crystal & system & theory & remark & result \\
\hline
bare α-Al2O3(0001) & recoil ejection of Al from the surface, one trajectory with 16.96 eV imparted along the outward normal to the topmost atom, Al, held to the surface by 3 Al-O bonds, 1.37 nm² surface cell at 0 K & r2SCAN molecular dynamics & - & spin moment inside the atomic spheres of the aluminum at 4.94 fs 0.00 μB; spin moment inside the atomic spheres of the aluminum at 10.31 fs 0.00 μB; spin moment inside the atomic spheres of the aluminum at 15.52 fs 0.22 μB; spin moment inside the atomic spheres of the aluminum at 23.02 fs 0.00 μB; spin moment inside the atomic spheres of the aluminum at 31.72 fs 0.00 μB; spin moment inside the atomic spheres of the aluminum at 40.14 fs 0.00 μB \\
the fcc Cu(111) / P63/mmc Al3Ir(11-20) junction & listed from the bottom up, matched at 21:2 surface cells, strained by up to 2.6%, close-packed rows parallel & r2SCAN & an idealized interface & interlayer spacing between the lower Cu and the upper Al3Ir 2.19 angstrom; shortest cross-interface Cu-Al distance, bottom Cu to top Al3Ir 2.39 angstrom; shortest cross-interface Cu-Ir distance, bottom Cu to top Al3Ir 2.59 angstrom \\
interstitial Mo atom in amorphous hydrogenated silicon carbonitride, a-SiCN:H, containing 39 at.% H & net charge +1, Fermi energy at midgap, cell average over ground-state sites & r2SCAN & not checked against measurements; the glass is a bond-switching model; the glass settled further in some cells & E_sol vs. bulk Mo 3.72 eV; incorporation energy relative to an isolated Mo atom -1.90 eV \\
the gas-phase abstraction MoCl5 + SiH3 → MoCl4 + SiH3Cl & - & CCSD(T)//ωB97X-D3(BJ) & the same calculation in ωB97M-V missed its lab check on transition metals' reaction enthalpies & ΔH_rxn at 298 K -275.3 kJ/mol \\